1. a-SiO2 (4.1 OH/nm²), Sb atom (in C2H6NSb; bonded to N, and to 2 O of the surface) of the adsorbed product of the step O-H* + O-Sb(NMe2)2* → (O)2Sb(NMe2)* + HNMe2 (earlier: Sb(NMe2)3 binds at O-H and loses NMe2 as HNMe2), θ = 0.69 nm⁻²: r2SCAN+rVV10 (remark: one small patch, and a learned potential made the glass; the surface is metastable, as it has a lower form; the product may have lower forms) bond distance R(Sb–N) 1.98 angstrom, closest Sb–O contact distance to the surface 1.97 angstrom, max. Sb-O bond length (adsorbate-substrate) 2.03 angstrom, perpendicular height above the outermost heavy atom of the adsorbate-free substrate 0.3 angstrom